When Ga₄GeSb₂Te in I-42m is calculated with r²SCAN+rVV10, the CBM effective mass is 0.12 m₀.